Calculated properties

crystal	space group	case	theory	result
La2IrI	R-3m	temperature: 1200	PET-MAD, by classical dynamics at 300 K	linear thermal expansion at 300 K in dynamics under a universal potential 15.8 10⁻⁶/K
CdZnCl4	I-4	-	HSE06	theoretical least direct gap 5.02 eV